Simulation summary

Pb2Nb2O7 (C2/m, No. 12) by GGA-PBEsol -> V/N 14.8 Å3/atom
Sr2Ca2IBr7 (Cm, No. 8) by HSE06+D3(BJ) -> formation energy from the elements -2.45 eV atom⁻¹